DFT-PBE gives CdZn2S3 (space group #146) (-2% isotropic strain within the (0001) plane) an E_strained − E_unstrained of 7.216 meV/atom and a mean in-plane stress σ∥ (positive = tensile) of -2.487 GPa.
DFT-PBEsol predicts that strontium oxide (SrO) (space group #225) (keeping the BaO lattice) has a hole effective mass mh* harmonically averaged over directions of 0.840 m0.